Calculations on Mg4In2AsPN8 (Pm) with SCAN0 yield a theoretical E_gap of 4.03 eV.

With HSE12s, we obtain for a (11-20)-oriented CaScPt2Ga2 surface (P-3m1) (4.4 Å film) a theoretical E_gap of 0.00 eV.